| Crystal | Symmetry | Case | Functional | Remark | Computed energy band gap [eV] | experimental value |
|---|---|---|---|---|---|---|
| LuNaRb₂Br₆ | P2₁/c, No. 14 | - | HSE06 | - | 5.85 | - |
| GaAu₂LaGe | I4mm, No. 107 | - | r2SCAN | - | 0.00 | - |
| CdTl₃SbO₅ | P1̄, No. 2 | - | HSE06 | - | 2.27 | - |
| Cs2NiO2 | I4/mmm | - | HSE06 | - | 4.21 | - |
| La₂BrCl₂ | C2/m, No. 12 | - | r²SCAN+rVV10 | - | 0.35 | - |
| Sc₂Ba₃O₅Br₂ | I4/mmm, No. 139 | - | HSE06+D3 | - | 5.25 | - |
| AlLuCaO₄ | I4mm, No. 107 | - | r2SCAN | - | 4.39 | - |
| ZnMg₃S₄ | I4̄2m, No. 121 | - | r²SCANh | - | 4.33 | - |
| Ga₄SeS₅ | P1, No. 1 | - | DD-RSH-CAM with spin-orbit coupling | - | 3.02 | - |
| Mn₂NaCsAs₂ | P4/nmm, No. 129 | - | r²SCAN+rVV10 | - | 0.98 | - |
| AlCuS₂ | Cmmm, No. 65 | - | r2SCAN | - | 1.93 | AlCuS2 (chalcopyrite, I-42d): band gap 3.49 eV (300 K, direct, electroreflectance) |
| LaK₆Sb₃ | Cmc2₁, No. 36 | - | HSE06 | - | 1.68 | - |
| Cs₂(O₂)(OH)·H₂O | P1, No. 1 | - | HSE06 | - | 2.62 | - |
| Ag2Zn(CO3)2 | R-3 | - | HSE06 | - | 3.14 | - |
| SnSr₃H₂ | Cmcm, No. 63 | - | r2SCAN | - | 0.45 | - |
| Hg₃AsO₄Br | P2₁3, No. 198 | - | GW (G0W0@HSE06) | - | 3.70 | - |
| Mn₃NiAc₄O₁₂ | R3̄, No. 148 | - | HSE06 | - | 1.44 | - |
| La₃SbSe₃ | Pnma, No. 62 | - | HSEsol | - | 0.73 | - |
| TlBa2NbO6 | Fm-3m | - | HSE06 with spin-orbit coupling | - | 3.78 | - |
| Zn₃Cs₂Se₄ | Ibam, No. 72 | - | HSE06 | - | 3.29 | - |
| IrMg₂H₅ | Cmcm, No. 63 | - | r²SCAN+rVV10 | - | 0.63 | - |
| Li2BaBeAs2 | C2/m | - | HSE06 | - | 1.53 | - |
| Ta₃NiS₆ | P6₃/mcm, No. 193 | - | r2SCAN | - | 0.00 | Ta3NiS6 (P6322): band gap 0 eV (metallic, no gap) |
| HoCs₃O₃ | C2/m, No. 12 | permittivity: PBEsol | an optimally tuned hybrid with PBEsol's permittivity | 4f levels left out | 4.49 | - |